Task: estimate the r²SCAN result for a pair of carbon and fluorine interstitials in CuAl2 [I4/mcm] (modelled in a 96-site supercell of the θ phase) (remark: not checked against measurements; the interaction reaches far, so further shells and periodic images may matter; only an order of magnitude, with no vibrational entropy).
Answer: log10 of the equilibrium pairing constant (the pairs' concentration over the product of the lone atoms', all per host atom, in dilute solution at 100 °C) 4.7 and log10 of the equilibrium pairing constant (the pairs' concentration over the product of the lone atoms', all per host atom, in dilute solution at 400 °C) 3.1